an O vacancy with 2 N in place of 2 O beside it near the interface of amorphous SiO2 on amorphous InGaZnO4 (model 2), 1.3 Å into the amorphous InGaZnO4 from interface 2 by DFT-HSE06 (remark: one site in one model; shallow levels aren't counted; the defect moves or rebonds away from this site; includes a wider rearrangement of the stack; a more oxidized form may be more stable) → lowest-formation-energy charge state with the Fermi level at the valence band edge of amorphous InGaZnO4 6 e
Mg_Ga defect near the interface between amorphous HfO2 and the amorphous InGaZnO4 beneath it, 3.1 Å into the amorphous InGaZnO4 from interface 1 by HISS (remark: one site in one model; shallow levels aren't counted; includes a wider rearrangement of the stack) → lowest-formation-energy charge state with the Fermi level at the valence band edge of amorphous InGaZnO4 1 e, charge state of lowest formation energy at the conduction band minimum of amorphous InGaZnO4 -1 e
Al_Ga defect near the interface between amorphous Al2O3 and the amorphous InGaZnO4 beneath it, 1.1 Å into the amorphous InGaZnO4 from interface 1, at a site bonded to 4 O by HISS (remark: one site in one model; shallow levels aren't counted) → lowest-formation-energy charge state with the Fermi level at the valence band edge of amorphous InGaZnO4 1 e, charge state of lowest formation energy at the conduction band minimum of amorphous InGaZnO4 0.00 e